First-principles data

We ran DFT-r2SCAN on BCNi2 [C2/m] (2/2 SL) and found that its average distance d_avg from B to the 2 nearest atoms is 1.701 angstrom and its average distance d_avg from C to the 2 nearest atoms is 1.517 angstrom.